Crystal, Case, Functional, Result
Co(CH3NC(CH3)NCH2) adsorbed on Co/Si-terminated CoSi2(110), -, rev-vdW-DF2, smallest bond length between Co of the adsorbate and Si of the surface 2.29 Å; d_min(Co_ads-Co_surf) 2.52 Å; smallest bond length between C of the adsorbate and Si of the surface 1.94 Å; smallest bond length between N of the adsorbate and Si of the surface 1.90 Å; smallest bond length between N of the adsorbate and Co of the surface 2.00 Å; Co–N bond length in the adsorbate 2.12 Å
Co(CH2CHCH2)(CO)_ad on the mixed Co–Si termination of CoSi(100) already covered by Si adatoms at an areal density of 12.8 nm⁻², in-plane cell area 1.17 nm², rev-vdW-DF2, "smallest bond length between Co of the adsorbate and Si of the surface 2.28 Å; smallest bond length between C of the adsorbate and Si of the surface 1.93 Å; maximum Co-C bond length within the adsorbate 2.13 Å; r_max(C–C), adsorbate-internal bonds 1.51 Å; C–O bond length in the adsorbate 1.16 Å"